DFT results

Compound  Space group  Theory  Electronic permittivity  Ionic permittivity  Refractive index  Birefringence  Reflectance below the gap  Electronic polarisability [Å³ per formula unit]
tribarium silicate  I4/mcm  r²SCAN  3.56  19.3  1.89  0.010  0.094  16.5